InGaZnO4 (P2/m), Li on Zn's site next to a vacancy of O, with its cations ordered, on the O site with 3 In + 1 Zn neighbours at a mean 2.12 Å, net spin 1 μB at charge 0 and 0 μB at charge -1 / r2SCAN (remark: one charge is never the lowest (negative U); one charge would lose its carrier to a band; such barriers missed their lab check, and real ones can be far lower) / classical capture barrier from the configuration-coordinate curves (electron capture at charge 0) 0.24 eV / Marcus capture barrier (electron capture at charge 0) 0.24 eV / Marcus capture barrier (hole capture at charge -1) 0.43 eV
surface reaction C5H5* + O* → cyclo[CCHCHCHCH]* + OH* over Mo(321) / optB88-vdW//rev-vdW-DF2 (remark: the same calculation in rev-vdW-DF2 missed its lab check) / activation barrier from the separately adsorbed reactants 1.21 eV
bare C54-TiSi2(001), reaction C4H7O* → C3H7* + CO* at a full inhibitor layer of butanal (bound by butanal → C4H7O* + H*; 3.8 per nm²), 1.57 nm² cell / rev-vdW-DF2//r2SCAN+rVV10 (remark: r2SCAN+rVV10 missed its lab check on layers' densities and losses; the products may lie far above their lowest places; the slab has a lower form) / reaction energy (to the adsorbed products) 1.30 eV
the reaction Si2* → 2 Si* on Ru(0001) / RPBE//rev-vdW-DF2 (remark: not checked against measurements; an adsorbate's atoms are at most weakly bonded to each other) / reaction energy (each species adsorbed separately) -0.08 eV
otherwise H-saturated Si(001)(2×1) containing rebonded SB steps, reaction SiH2Cl2(g) → SiHCl2* + H* (dissociative adsorption) at two neighbouring rebonded atoms at a step's foot (bare Ge and bare Ge), cell cross-section 4.73 nm² parallel to the surface / HSE06-D3(BJ)//r2SCAN+rVV10 (remark: not checked against measurements) / adsorption energy before reaction (negative if bound) -0.50 eV / reaction energy (from the separated reactants to the product) -2.34 eV
α-cristobalite SiO2(101) surface with 4.9 single silanol groups per nm², band of the O-H stretch of weakly hydrogen-bonded OH bonded to Si (2 modes per cell) at the reacting site before the step O-H* + SiMe2(NMe2)2 → O-SiMe(NMe2)2* + CH4, cell covering 1.6 square nanometres / rev-vdW-DF2 (remark: such values missed their lab check in r2SCAN+rVV10) / harmonic wavenumber (intensity-weighted mean) 3539 cm-1
cubic InSb (F-43m), three-layer (111) twin lamella, both boundaries taken together / LDA on r2SCAN geometries / step in an electron's potential energy across the fault (going towards the cation face) -0.006 eV
orthorhombic HfO2 (Pca2_1), Au_i diffusion, path: the lowest for long-range travel along one line, charge +3 / r2SCAN (remark: a rival form or path lies close; not checked against measurements) / migration barrier at a hydrostatic volume change of -1.5% 2.038 eV / migration barrier at a hydrostatic volume change of +1.5% 2.015 eV / migration barrier at -2% biaxial strain in the (001) plane 1.857 eV / migration barrier at +2% biaxial strain in the (001) plane 2.189 eV / migration barrier at -1% strain under uniaxial stress along [100] 1.964 eV / migration barrier at +1% strain under uniaxial stress along [100] 2.082 eV
LuSi (Cmcm), (111) top surface, current along [1-10], single crystal with fully diffuse surfaces / r2SCAN + a Boltzmann size-effect model (remark: not checked against measurements; its bulk resistivity comes from a calculation that missed its lab check) / square-wire resistivity at 295 K (5 nm wide) 122 μΩ cm / square-wire resistivity at 295 K (10 nm wide) 76.9 μΩ cm / square-wire resistivity at 295 K (20 nm wide) 54.3 μΩ cm
beta-Si3N4, N_i, total spin moment of 1 μB in the 0 charge state and 0 μB in the -1 charge state, with a metastable structure in the 0 charge state / r2SCAN (remark: this method missed its lab check) / transition level above valence band (0/-1) 1.20 eV / transition level below conduction band (0/-1) 3.79 eV
amorphous Al2O3 with 7.2 OH per nm², Mo atom (bonded to O and 4 Cl, and to O of the surface) of intact adsorbed MoOCl4, coverage 0.90 per nm² / r2SCAN ΔSCF on r2SCAN+rVV10 geometries (remark: its lab check passed, but had no case like this; one small patch, and a learned potential made the glass; the surface is metastable, as it has a lower form; its calibration, in a metal, may not carry over; less sure, as electrons probably drifted into a level that the hole pulls down; less sure for a transition metal in a compound) / core-level Mo 3d5/2 binding energy (from the vacuum level of the adsorbate-free surface, calibrated to one measured line) 238.28 eV
diamond cubic Si (Fd-3m), Se_Si-H_i complex, charge +1, C3v symmetry, local vibrational mode: the highest of 2, mainly a stretch of Si-H / RPBE at r2SCAN's lattice / harmonic wavenumber (64-site cell, one k-point) 1836 cm-1